Within r²SCAN with the RPA's correction, Va_Zr⁰ in LaZrPt (space group P4/nmm) is found to have a V_Zr formation energy (RPA-corrected) of 2.67 eV.